{"formula": "ThTc2SiC", "sg": "Cmcm", "case": "(130) surface", "xc": "r2SCAN", "γ_surf [J/m²]": 2.02}
{"formula": "NaCdBS3", "sg": "Cc", "case": "(0 0 1) surface", "xc": "r²SCAN+rVV10", "remark": "may be polar", "γ_surf [J/m²]": 0.44}
{"formula": "ZrTi3Ta16N24", "sg": "P312", "case": "(11-20) surface", "xc": "r2SCAN", "γ_surf [J/m²]": 2.40}
{"formula": "AlGeP", "sg": "P3m1", "case": "(01-12) surface", "xc": "r2SCAN", "remark": "may be polar", "γ_surf [J/m²]": 1.17}